DFT results

Task: estimate the r²SCAN result for tantalum atom replacing rhodium at the Σ3 [11̄0](112) symmetric tilt grain boundary in RhAl of CsCl type (preferred segregation site, areal solute density 1/0.87 nm⁻²).
Answer: shortest Ta-Al distance from the solute 2.61 angstrom, shortest Ta-Rh distance from the solute 2.87 angstrom, Bader charge of the Ta solute -0.35 e, Hirshfeld magnetic moment of the Ta solute 0.00 Bohr magnetons and Voronoi cell volume of the Ta solute 14.8 Å^3